Computed values

With r²SCAN, we obtain for ZnHfRuO$_6$ (P321, #150) a mean atomic volume of 11.2 A^3/atom.
With r²SCAN, we obtain for NaBeNi$_4$Al$_6$O$_{18}$ (P2$_1$/m, #11) a mean atomic volume of 9.0 A^3/atom.
Calculations on Li$_6$TiSi (P4/nmm, #129) with r²SCAN yield a mean atomic volume of 18.4 A^3/atom.
With r²SCAN+U+rVV10, we obtain for FeSb$_3$O$_6$ (R3c, #161) a mean atomic volume of 18.6 A^3/atom.
With r²SCAN, we obtain for CaBi2SiO6 (C2/c) a mean atomic volume of 15.0 A^3/atom.
Calculations on Ge$_3$SiTe$_5$ (P2$_1$/c, #14) with r²SCAN+rVV10 yield a mean atomic volume of 29.9 A^3/atom.
Calculations on NbSn (P63/mmc) with r²SCAN yield a mean atomic volume of 23.1 A^3/atom.
With r²SCAN, we obtain for ScTiPt2 (Pmmn) a mean atomic volume of 17.2 A^3/atom.
Calculations on CoGaGeO$_5$ (Cc, #9) with r²SCAN+U yield a mean atomic volume of 9.1 A^3/atom.
With r²SCAN+rVV10, we obtain for La$_2$SbO$_5$ (P$\bar{1}$, #2) a mean atomic volume of 15.6 A^3/atom.
With r²SCAN+rVV10, we obtain for Ag2Nb2S5 (Pmm2) a mean atomic volume of 22.9 A^3/atom.
Calculations on Li$_4$MgFe$_4$Co$_2$SiAs$_5$ (Cmm2, #35) with r²SCAN yield a mean atomic volume of 16.1 A^3/atom.
With r²SCAN+rVV10, we obtain for GeSe$_2$ (P2$_1$/c, #14) a mean atomic volume of 27.6 A^3/atom.
With r²SCAN, we obtain for Ni$_3$Cu (P6$_3$/mmc, #194) a mean atomic volume of 10.7 A^3/atom.
Calculations on AgPtSe2 (P2/m) with r²SCAN+rVV10 yield a mean atomic volume of 20.2 A^3/atom.
Calculations on Ti$_3$Cr$_3$GaGe$_2$ (P$\bar{6}$, #174) with r²SCAN yield a mean atomic volume of 15.1 A^3/atom.